HCO* → CO* + H* on Al/Ni-terminated NiAl(110)
functional: harmonic transition-state theory on RPBE//rev-vdW-DF2
log10 of the forward rate constant in s⁻¹ (200 °C): 7.5
log10 of the forward rate constant in s⁻¹ (300 °C): 8.6
log10 of the forward rate constant in s⁻¹ (400 °C): 9.4
log10 of the backward rate constant in s⁻¹ (300 °C, per site at unit coverages): 1.1

adsorbed O3 on a bare β-Ga2O3 (010) surface, non-dissociative adsorption, θ = 0.73 nm⁻²
functional: r²SCAN+rVV10
remark: the program warned about an electronic state; the gap nearly closes, so it's sensitive to the cell and method; the surface is metastable, as it has a lower form
shortest bond from adsorbate O to surface Ga: 1.95 Å
largest change in O-O bond length on adsorption: 0.087 Å

acetylacetone (enol) adsorbed on bare α-Al2O3(0001), non-dissociative adsorption, θ = 0.73 nm⁻²
functional: HSE06-D3//r²SCAN+rVV10
remark: at best metastable, as a reacted form is lower in r2SCAN+rVV10
adsorption energy (negative if bound): -2.15 eV

bare Mo(110), reaction MoCl5 → MoCl5* (between the inhibitors) at a full inhibitor layer of butylamine (bound by BuNH2 → C4H10N* + ½ H2; 5.9 per nm²), 1.54 nm² cell
functional: r²SCAN+rVV10
remark: not checked against measurements; the inhibitors move aside, over an unknown barrier; the top may be a constrained point on the way into the layer
transition-state energy (relative to the separated reactants): 0.28 eV

RuO3 adsorbed on Ru(0001) precovered with 9.8 O per nm², 1.02 nm² cell
functional: rev-vdW-DF2
net Bader charge on the adsorbate: -0.92 e
work function change on adsorption: -0.12 eV
highest harmonic wavenumber of the adsorbate: 726 cm-1

gas-phase dissociation GeHEt2⁺ → GeEt2 + H⁺
functional: ωB97M-V//ωB97X-D3(BJ)
remark: not checked against measurements
dissociation energy at 0 K: 9.20 eV

Cu2O(100) with 5.6 bridging OH per 100 Å² (model for the native oxide on copper), reaction OH* + Hacac → acac* + H2O (Hacac = acetylacetone (enol)), lateral cell area 1.43 nm², under 10 Pa of gas
functional: transition-state theory on rev-vdW-DF2//r²SCAN+rVV10
remark: this method missed its lab check on sticking probabilities
log10 of the net rate per site in s⁻¹, ignoring competing reactions (150 °C): -2.4
log10 of the net rate per site in s⁻¹, ignoring competing reactions (250 °C): -2.1
log10 of the net rate per site in s⁻¹, ignoring competing reactions (350 °C): -1.8
log10 of the net rate per site in s⁻¹, ignoring competing reactions (450 °C): -1.6

(0001) face of 4H-SiC with a single hydrogen atom on every outermost silicon, reaction Si-H* + BuSH → Si-SBu* + H2 (BuSH = butanethiol), lateral cell area 0.98 nm², under 10 Pa of gas
functional: transition-state theory on ωB97M-V//r²SCAN+rVV10
remark: r2SCAN+rVV10 missed its lab check on sticking probabilities; on the hexagonally stacked one of this polytype's two terraces
log10 of the net rate per site in s⁻¹, ignoring competing reactions (150 °C): -24.6
log10 of the net rate per site in s⁻¹, ignoring competing reactions (250 °C): -20.0
log10 of the net rate per site in s⁻¹, ignoring competing reactions (350 °C): -16.9
log10 of the net rate per site in s⁻¹, ignoring competing reactions (450 °C): -14.6

zinc-blende GeSi, substitutional Zr impurity at the Si site (Zr_Si), ordered structure, neutral charge state, off-center Zr
functional: r²SCAN + T-matrix and Boltzmann transport
remark: this method missed its lab check; the real, disordered material conducts heat much less well
threshold defect concentration (lowering the lattice thermal conductivity at 300 K by 10%): 1.2e+18 cm⁻³
threshold defect concentration (lowering the lattice thermal conductivity at 300 K by 50%): 2.2e+19 cm⁻³

the reaction NH3* + I* → NH2* + HI* on Ni/Si-terminated NiSi(111)
functional: rev-vdW-DF2
remark: this method missed its lab check
activation barrier from the separately adsorbed reactants: 1.51 eV

gas-phase DEA pathway from WF(NH2) to the fragment anion NH2⁻ and its neutral counterpart WF
functional: B2GP-PLYP-D3(BJ)//ωB97X-D3(BJ)
remark: not checked against measurements; a ground state's spin is unsure
thermochemical threshold energy at 0 K: 3.97 eV

Al_Zr–V_O complex at the 180° (010) domain wall in orthorhombic Pca2_1 ZrO2, Pbca-like DW, reversed tetragonal mode, in-register polar layers, q = +1, pair at nonpolar parent positions (0, 0, 0) and (-0.25, -0.25, 0.25), O site (CN = 3), A_DW = 54 Å² per pair, DW motion via the through-cation-plane O path
functional: r²SCAN+rVV10
remark: not checked against measurements
barrier for the same area of wall without the defect: 0.656 eV